{"compound": "Ge16 Hf7 Ni1 O48", "space_group": "P2, No. 3", "method": "DFT-r2SCAN", "formation energy from the elements [eV per atom]": -2.27}
{"compound": "α-bismuth oxide", "space_group": "P2_1/c, No. 14", "method": "r2SCANh", "formation energy from the elements [eV per atom]": -1.24, "measured": "formation enthalpy = -574 kJ/mol (monoclinic, 298 K)"}